Calculated properties

| crystal | symmetry | case | method | remark | result | experiment |
|---|---|---|---|---|---|---|
| MgCoMn3O8 | P63mc, no. 186 | - | r2SCAN meta-GGA | not the ground state | transverse wave speed cT in a polycrystalline solid 4.024 km s⁻¹; elastic Debye temperature θD 618.9 K | - |
| CuInAl4O8 | F-43m, no. 216 | - | DFT (PBEsol) | - | cell volume per atom 9.9 Å3/atom | - |
| Ti2N2O | I4/mmm | - | DFT (PBEsol) | doubtful | me* 0.23 m₀ | - |
| Be3HgTe4 | P-43m, no. 215 | +3% biaxial (110) strain at constant perpendicular cell length | HSE06 hybrid DFT | - | theoretical lowest direct bandgap 1.690 eV | - |
| 8H-SiC | P63mc | - | GLLB-SC | - | theoretical bandgap 3.04 eV | band gap 2.86 eV (8H, indirect, exciton gap) |
| K2TlVSe4 | I-42m | at 1 GPa | r2SCAN meta-GGA | without LO-TO splitting | maximum zone-center phonon frequency (no LO-TO splitting) 378 cm-1 | - |
| SrAg2PbGe | Imm2, no. 44 | - | PET-OMat-S (machine-learned potential) | - | Hill-averaged shear modulus GH 18.69 GPa; isotropic Young's modulus in the Voigt–Reuss–Hill (VRH) scheme 49.28 GPa; Poisson's ratio from the Hill-averaged bulk and shear moduli 0.319; polycrystalline longitudinal sound velocity 3.031 km s⁻¹; transverse wave speed cT in a polycrystalline solid 1.563 km s⁻¹; elastic Debye temperature θD 177.4 K | - |
| α-germanium telluride | R3m, no. 160 | under +1.8% shear between [11-20] and [1-100] | DFT (PBEsol) | - | E_strain 1.135 meV atom⁻¹; shear stress component 0.770 GPa | - |
| SrSbPO6 | P312, no. 149 | - | HSE06+BSE | - | lowest direct exciton binding energy 0.913 eV; RI at 589 nm (incl. excitons) 1.847 | - |
| SrMoSe4 | I41/a, no. 88 | - | DD-r²SCANH | - | theoretical bandgap 1.11 eV | - |
| SrCaTi2SnO8 | Cm, no. 8 | - | HSE06 hybrid DFT | - | formation energy from the elements -2.87 eV/atom | - |
| ordered InAs0.75Sb0.25 | R3m, no. 160 | -1.5% biaxial (0001) strain at constant perpendicular cell length | PET-OMAD-S (machine-learned potential) | - | min. optical phonon freq. at Γ (imag. as negative) 28.36 cm-1 | - |